Formula & Space group & Functional & Result \\
\hline
Na$_3$La$_2$(BO$_3$)$_3$ & No. 38 & r²SCAN & electron effective mass m$_e$* along the c direction 0.58 m₀; electron effective mass along the a axis 0.58 m₀; electron effective mass along b 0.69 m₀ \\
Sr2YGeS5 & Cmc21 & r²SCAN & C44 21.6 GPa; C55 30.0 GPa; C66 30.2 GPa \\
PtAu2Zn4 & Cmmm & r²SCAN & Pt 5d partial density of states at the Fermi level per eV per Pt atom 0.17; Au 5d partial density of states at the Fermi level per eV per Au atom 0.068; Zn 3d partial density of states at the Fermi level per eV per Zn atom 0.006 \\
La$_8$Zn$_2$Ga & No. 12 & r²SCAN & worst-axis ρ$_{0λ}$ 34.6 ×10⁻¹⁶ Ω m² \\
IrPS & No. 198 & r²SCAN shifted to the HSE06 gap & energy at which direct absorption first reaches 10 per micrometre 3.32 eV; direct-transition absorption coefficient α(589 nm) 0.00 per μm; limiting efficiency of a 0.5-micrometre-thick solar cell based on the direct absorption spectrum 2.3 % \\
TaCu$_3$Po$_2$Se$_2$ & No. 35 & HSE06 & computed smallest direct band-gap energy E$_g$,dir 2.01 eV; computed E$_g$ (with SOC) 1.20 eV; computed direct gap E$_g$,dir with spin-orbit coupling included 1.90 eV \\
ordered Sr$_{0.5}$Ca$_{1.5}$Pt & No. 26 & r²SCAN & unscreened free-electron (Drude) plasma energy 2.50 eV; lowest plasmon frequency 9.59 eV; plasmonic figure of merit −ε′/ε″ at 633 nm 0.76; solar absorptance α$_s$ (opaque) 43 %; daylight transmission at 10 nm thickness 45 %; bandwidth of hyperbolic dispersion 0.00 eV \\
Ta$_2$VRu & No. 225 & r²SCAN & λ$_{dip}$ (reflectance) 620 nm; dip reflectance 58 % \\
MgFeP & No. 62 & r²SCAN & computed E$_g$ 0.00 eV \\
Eu4NiRe2O12 & R3m & r²SCAN+U & formation enthalpy -2.51 eV/atom \\
CeTbSe$_2$S & No. 63 & r²SCAN+rVV10 & Tb–S nearest-neighbor distance 2.69 Å; Ce–S nearest-neighbor distance 2.82 Å; Tb–Se nearest-neighbor distance 2.86 Å \\
C15H17N5S2 & P-1 & HSE06 & computed E$_g$ 2.93 eV \\